We ran HSE06 hybrid DFT on ZrTi2B2 in I4/mmm and found that its calculated band gap is 0.0 eV. When HfTi2AlB in P4/mmm is calculated with HSE06 hybrid DFT, the calculated band gap is 0.0 eV. We ran optB88-vdW on AuLaO2 in R-3m and found that its calculated band gap is 2.8 eV. We ran MS2 on Zn3Ir in I4/mmm and found that its calculated band gap is 0.0 eV. We ran DFT (PBEsol) on HfPt6Si4 in P-6m2 and found that its calculated band gap is 0.0 eV. When ordered GaSe0.5S0.5 in R3m (uniaxial strain ∥ [1-100]: +1%) is calculated with HSE06+D3(BJ), the calculated band gap is 1.8 eV. We ran HSE12s on Ga3Al2N2As3 in R3m (lattice parameters set to Ga3Al2N2P3 values) and found that its calculated band gap is 0.0 eV. Experimentally, SnS2 (berndtite, P-3m1) has a band gap of 2.1 eV. When SnS2 in P42/nmc is calculated with TASK, the calculated band gap is 2.1 eV. When MgCdZnSe3 in P1 is calculated with HSE06 hybrid DFT, the calculated band gap is 2.5 eV. When V3CrSe8 in P-3m1 is calculated with rVV10 (remark: doubtful), the calculated band gap is 0.0 eV. We ran HSE06 hybrid DFT on CsRbK2Cd4As4 in C2/m (-1.2% uniaxial strain along [001]) and found that its calculated band gap is 0.5 eV. We ran HSE06 hybrid DFT on LaCo2Ge2 in I4/mmm (lattice parameters set to LaAu2Ge2 values) and found that its calculated band gap is 0.0 eV. When CaCo2Ge2 in I4/mmm (lattice parameters set to BaCo2Ge2 values) is calculated with HSEsol, the calculated band gap is 0.0 eV. When HfTaWMo in Cmm2 (on the lattice of TiTaWMo) is calculated with PBEsol+DMFT, the calculated band gap is 0.0 eV. When Os4Al3Si in P4/mmm (lattice parameters set to Fe4Al3Si values) is calculated with HSE06 hybrid DFT, the calculated band gap is 0.0 eV. We ran HSE06 hybrid DFT on Cd5BeS4Se2 in Pmm2 and found that its calculated band gap is 2.1 eV. We ran HSE06 hybrid DFT on In2GaNAs2 in P3m1 and found that its calculated band gap is 0.0 eV. We ran HSE06 hybrid DFT on Rb2KInI4 in P2/m and found that its calculated band gap is 3.7 eV. When CaPd2P4 in I4/mmm (lattice parameters set to BaPd2P4 values) is calculated with r2SCAN meta-GGA, the calculated band gap is 0.0 eV. When ordered Ga0.6In0.4Bi in I-4m2 ((100) plane strained biaxially by +2.4%) is calculated with HSE06 hybrid DFT, the calculated band gap is 0.0 eV. We ran LDA+SOC on MgAg2SiS4 in P-42m and found that its calculated band gap is 1.1 eV. We ran SCAN on Ag2HgSnS2Se2 in Fmm2 (+1.2% biaxial strain in the (001) plane) and found that its calculated band gap is 0.0 eV. When 1T-TaS2 (uniaxial strain ∥ [11-20]: +1.2%) is calculated with HSE06+D3(BJ), the calculated band gap is 0.0 eV. When Ag2GaBSSe3 in P1 is calculated with HSE06 hybrid DFT, the calculated band gap is 2.2 eV. We ran HSE06 hybrid DFT on Na2BeGeSe3S in P1 (+1.5% biaxial strain in the (001) plane) and found that its calculated band gap is 3.2 eV. When Rb3Cu2I5 in Immm is calculated with M05, the calculated band gap is 4.3 eV. When MgHgZn2Te4 in P-4m2 is calculated with DD-r2SCANH, the calculated band gap is 1.9 eV. When CdN6 in C2 (uniaxial strain ∥ [100]: +2.4%) is calculated with vdW-DF-cx, the calculated band gap is 2.3 eV. We ran HSE06 hybrid DFT on TlSbF4 in C2 and found that its calculated band gap is 5.1 eV. When Sc2ZrIn in P4/mmm (-2% biaxial strain in the (001) plane) is calculated with DFT (PBEsol), the calculated band gap is 0.0 eV. We ran PBEsol+DMFT on cubic BaFeO3 in Pm-3m (+2.4% biaxial strain in the (111) plane, other dimensions held) and found that its calculated band gap is 0.0 eV. Experimentally, unstrained ZrS (NaCl type, Fm-3m) has a band gap of 0 eV (a metal, no gap). When ZrS in P4/nmm ((110) plane strained biaxially by -0.8%) is calculated with HSE06 hybrid DFT, the calculated band gap is 0.0 eV.